DFT results

Within r2SCAN meta-GGA, Sr$_{2}$Pt$_{3}$AuSb$_{4}$ (P$\bar{4}$m2) is found to have an absorption of a small sphere in water (400 to 700 nm) of 22 μm²/μm³ and an absorption of a small sphere in water (700 to 1350 nm) of 7.0 μm²/μm³.